Crystal & Space group & Case & Method & Remark & Surface formation energy [J/m^2] \\
\hline
Sc₄S & R3̄m & (101̄1) slab, t_film = 11.7 Å & PBEsol & - & 1.19 \\
Y₄N₂Te₃ & C2/m & (010) slab, t_film = 8.1 Å & PBEsol & - & 0.90 \\
Pd₂AsSe & P2₁/c & (001) slab, t_film = 8.5 Å & TM & doubtful: it includes the strain energy of another functional's geometry & 1.04 \\
Ag2Cu & P4/nmm & (110) surface, 8.0 Å film & HSE06 & doubtful: it includes the strain energy of another functional's geometry & 0.93 \\